Formula	Space group	Case	Method	Remark	Result
Cl on Se's site in free-standing monolayer WSe2 (2H) under 4% biaxial tension	-	-	DFT-HSE06	depends on the cell's size; not checked against measurements	neutral-state formation energy with gaseous Cl2 and solid selenium as the reference phases 1.32 eV
gaseous TaF3Cl	-	name: chlorotrifluorotantalum	ωB97M-V//ωB97X-D3(BJ)	not checked against measurements	vertical IE 8.74 eV; adiabatic ionization potential 7.54 eV; EA_v 1.06 eV; adiabatic electron affinity Eea 2.00 eV; anion vertical detachment energy 2.73 eV
(111) surface of iridium carrying 3.9 O per nm² on the terrace	-	etch step *IrO + *O → IrO2(g) (the Ir is an adatom, and takes O from the terrace), surface unit cell of 1.02 nm²	rev-vdW-DF2//r2SCAN+rVV10	not checked against measurements; the open-shell product is less sure	E_rxn to the isolated products 3.63 eV; product desorption energy 3.37 eV
amorphous InGaZnO4 (cooled at 3 K/ps)	-	O atom (bonded to 2 Ga and 1 Zn; 2.56 Å from the defect) at interstitial H (charge +1; as a hydroxyl; nearest metals Ga at 2.3 Å, Ga at 2.7 Å, In at 2.8 Å, Zn at 2.9 Å and In at 3.0 Å)	HSE06 on r2SCAN geometries	such values missed their lab check; a learned potential made the glass; includes a lasting rearrangement of the glass	¹⁷O C_Q 4.77 MHz
gas-phase dissociative electron attachment e⁻ + Ga(Me-amd) → Ga⁻ + Me-amd	-	Me-amd: N,N'-dimethylacetamidinato	CCSD(T)//ωB97X-D3(BJ)	not checked against measurements; an atom's spin-orbit lowering may be too small	thermochemical threshold at 0 K 3.45 eV
individual Ir atom on the (211) surface of W	-	-	transition-state theory on RPBE with PBEsol's prefactor	the same calculation in r2SCAN+rVV10 missed its lab check on barriers	hop frequency per pathway in the easiest direction at 25 °C 73 s⁻¹; hop frequency per pathway in the easiest direction at 100 °C 8600 s⁻¹; hop frequency per pathway in the easiest direction at 250 °C 2e+06 s⁻¹; hop frequency per pathway in the easiest direction at 400 °C 4.1e+07 s⁻¹
β-Si3N4	-	complex formed by a Mg substitutional on Si and an O substitutional on N, charge +1, spin 1, on the N site with 3 Si at a mean 1.74 Å, about C1 symmetry, nucleus: N with 2 Si at 1.74 Å and 1 Mg at 1.97 Å, with the most spin	DFT-HSE06	-	nitrogen-14 hyperfine interaction tensor eigenvalue closest to zero -5.39 MHz; intermediate-magnitude principal value of the ¹⁴N hyperfine tensor -6.10 MHz; largest-magnitude principal component of the nitrogen-14 hyperfine interaction 47.1 MHz; core contribution to A_iso(¹⁴N) -17.6 MHz
atomic O adsorbed on Ru(0001) precovered with 2.9 tmm per nm²	-	1.02 nm² cell, tmm: trimethylenemethane	rev-vdW-DF2	-	shortest O–Ru bond length between adsorbate and surface 1.98 angstrom
H–Zr pair (neutral atoms, isolated)	-	lowest-energy state found, classical scattering from the repulsive branch, as a function of c.m. collision energy	scalar-relativistic CCSD(T)	not checked against measurements	transport cross section at 100 eV 1.11 Å²; transport cross section at 300 eV 0.501 Å²; transport cross section at 1000 eV 0.165 Å²; transport cross section at 3000 eV 0.0519 Å²
MgO	Fm-3m	H interstitial	DD-RSH-CAM	the host's gap may be too wide; this method missed its lab check	(1+/1-) defect level above the top of the valence band 6.26 eV; (1+/1-) defect level below the bottom of the conduction band 2.27 eV
aqueous [TaO(C6H4O2)(OH)2(H2O)]⁻	-	octahedral, singlet, ligand bound by 2 phenolic O; ligand, in any protonation state: catecholate	B3LYP-D4/C-PCM with 12 explicit outer waters	-	mean bond length from Ta to the ligand's phenolic O 2.092 Å; mean bond length ⟨Ta–O_oxo⟩ 1.794 angstrom; mean Ta–OH bond distance 1.962 angstrom; average Ta–O distance to the coordinated water molecules 2.405 angstrom; number of solute–H···OH₂ hydrogen bonds to the outer waters 4; number of HOH···solute hydrogen bonds from the outer waters 6
freestanding (011)-oriented HfO2 thin film 8 cation layers thick, cut from the ferroelectric orthorhombic Pca2_1 phase	-	polar axis [001], NH occupying surface O sites at a coverage of 1 per 37 Å² on each face	r2SCAN+rVV10	the same calculation in HSE06 missed its lab check; it may have no barrier to the lower form; sensitive to the arrangement of H; only metastable; the k-mesh can miss a band edge	IE from the bulk valence band edge (P⁺ face) 5.55 eV; ionisation energy from the bulk band edge (polarisation's negative face) 6.84 eV
polar orthorhombic (Pca21) HfO2 with Nd on 18.8% of the cation sites and compensating vacancies on 4.69% of the O sites	-	stress-free, one quasi-random Hf26Nd6O61 cell	DFT-HSE06	not checked against measurements; the polar phase is strongly distorted; 4f levels left out	computed band gap Eg (counting any defect levels) 5.19 eV
B-doped wurtzite Al0.67Sc0.33N with B on 16.7% of cation sites	-	(0001) thin film, -1% epitaxial strain, one Al24Sc16B8N48 SQS supercell, lowest unconstrained path found for ferroelectric switching of 48 f.u.	r2SCAN+rVV10	-	transition-state cell volume normalised by the number of cation sites 21.70 Å^3; c/a ratio in the transition-state geometry 1.550; computed band gap Eg (at the transition state) 2.54 eV
reaction of MoO2F2 with HCl to form MoO2ClF and HF in the gas phase	-	-	CCSD(T)//ωB97X-D3(BJ)	the same calculation in ωB97M-V missed its lab check on activation energies; its basis overbinds saddles with such heavy atoms, so the barrier is probably too low	Δ‡H at 298 K (singlet PES, referenced to separated reactants) 31.5 kJ mol⁻¹
cubic BN	-	Mo substitutional on B, charge state +1, 2 unpaired electrons, free-carrier scattering neglected, defect concentration 1 × 10²⁰ cm⁻³	PBEsol (partly with r2SCAN force constants) + T-matrix and Boltzmann transport	the same calculation in r2SCAN missed its lab check on dopants that give free carriers; the defect's scattering is probably a little low; leaves out scattering by the defect's spin or reorientation; from a small supercell, whose images affect the defect strongly	κL (300 K, defect IFC perturbation only) 365 W/(m K)